Simulation summary

## MgO, aluminum interstitial (Alᵢ), charge state +3
hybrid DFT (HSE06) results
distance from Al to O (the 4 nearest O): 1.72 Å
stretching force constant between Al and O (the 4 nearest O): 19.7 eV/Å²
distance from Al to Mg (the 4 nearest Mg): 2.31 Å
stretching force constant between Al and Mg (the 4 nearest Mg): 10.0 eV/Å²